DFT results

diamond cubic silicon in Fd-3m, substitutional Ta impurity, charge -1, spin 1, about Td symmetry, nucleus: Si with 4 Si at 2.36 Å, 8.05 Å from the atom with the most spin, mean of 24 alike / HSE06 hybrid DFT (remark: the isotropic part lacks core polarization) / eigenvalue of A(²⁹Si) closest to zero: -0.81 MHz / ²⁹Si hyperfine parameter A_2 (principal values ordered by magnitude): -0.86 MHz / largest-magnitude principal value of the ²⁹Si hyperfine tensor: -0.93 MHz
4H-silicon carbide, O–O complex (O_C–O_C), 4H polytype, charge -1, spin 1/2, on the hexagonal site of C and the hexagonal site of C, about C1 symmetry, nucleus: Si with 1 O at 1.86 Å and 3 C at 1.92 to 1.94 Å, with the most spin / HSE06 hybrid DFT (remark: the isotropic part lacks core polarization) / eigenvalue of A(²⁹Si) closest to zero: -238 MHz / ²⁹Si hyperfine parameter A_2 (principal values ordered by magnitude): -241 MHz / largest-magnitude principal value of the ²⁹Si hyperfine tensor: -313 MHz
alpha-quartz silicon dioxide in P3_221, B–B complex (B_Si–B_Si), charge -1, spin 1/2, about C1 symmetry, nucleus: Si with 4 O at 1.59 to 1.63 Å, 3.42 Å from the atom with the most spin / HSE06 hybrid DFT (remark: the isotropic part lacks core polarization) / eigenvalue of A(²⁹Si) closest to zero: 1.86 MHz / ²⁹Si hyperfine parameter A_2 (principal values ordered by magnitude): 2.77 MHz / largest-magnitude principal value of the ²⁹Si hyperfine tensor: 3.21 MHz
beta-silicon nitride, substitutional C on the Si site, charge -3, spin 1/2, about C1 symmetry, nucleus: Si with 4 N at 1.71 to 1.74 Å, 2.53 Å from the atom with the most spin / HSE06 hybrid DFT (remark: this charge is never the stable one; the isotropic part lacks core polarization) / eigenvalue of A(²⁹Si) closest to zero: -56.0 MHz / ²⁹Si hyperfine parameter A_2 (principal values ordered by magnitude): -56.1 MHz / largest-magnitude principal value of the ²⁹Si hyperfine tensor: -67.0 MHz